DFT results

Crystal	Symmetry	Theory	Remark	Alloy formation enthalpy from the R3 parent compounds Al2SnI6 and Al2SnBr6 [meV per atom]
Al2SnI2Br4	P1	Hartree-Fock	doubtful: it includes the strain energy of another functional's geometry	-7.657